Crystal, Space group, Case, Method, Result
(010)-oriented ordered Sn0.5Si0.5O2 surface, "Cmmm, No. 65", 9.7 Å film, HSE06@PBE, E_vac − E_CBM 5.25 eV
EuY2Se4, I-42d, "Ca substituting for Y, 1 in 8", PET-OMat-S (machine-learned potential), substitution energy E_sub -0.02 eV